Simulation summary

Crystal, Symmetry, Case, Method, Remark, CBM effective mass [m₀]
Sn2S3Se, "Cm, monoclinic", "2D form, 2L", r2SCAN+D3(BJ), doubtful, 0.38
CrPO5, "P4/n, tetragonal", -, rVV10, -, 2.37
K4AgCl5, I4, -, DFT (r2SCAN), -, 0.51
La2PbO5, "Pbam, orthorhombic", -, DFT (r2SCAN), -, 0.33
Mg2Al3GaO8, "R-3m, rhombohedral", -, SG4, -, 0.35
MgZnSi2P4, "I-4, tetragonal", -, hybrid DFT (HSE06), -, 0.33
Cs3KAu4, Im-3m, -, AM05, doubtful: the gap is so narrow that the bands may be inverted, 0.24
Ca3Mg6Sb2PAs3, P31m, -, DFT (PBEsol), -, 0.35
SnGe3Se8, C2, -, DFT (PBEsol), -, 0.24
Li2TaO3, "C2/m, monoclinic", -, TASK, -, 1.90
KNaCdSnS4, "I-4, tetragonal", -, DFT (PBEsol), -, 0.28
NiV2F12, "P-1, triclinic", "2D form, 2L", rVV10, doubtful, 7.12